Simulation summary

Compound; Case; Method; Remark; Lowest segregation energy, referenced to a substitutional site in bulk TiSi2 (negative values favour segregation) [eV]
substitutional C on Si sites at the (101) twin boundary of C54-TiSi2; 1 solute atom per 0.80 nm², axes chosen with a < b < c; RPBE; "not checked against measurements; the solute relaxes over 1 Å off that site"; -1.51